First-principles data

RPBE predicts that a single Zr adatom on Ni(111) (remark: the same calculation in r2SCAN+rVV10 missed its lab check on metal adatoms) has an adsorption energy from the free atom (negative if bound) of -5.910 eV.